| compound | symmetry | case | method | outward relaxation of surface O atoms relative to the slab center [Å] |
|---|---|---|---|---|
| Al$_{4}$CON$_{2}$ (101) | I-42m, #121 | terminated by half a layer of O over Al | DFT (r2SCAN) | -0.08 |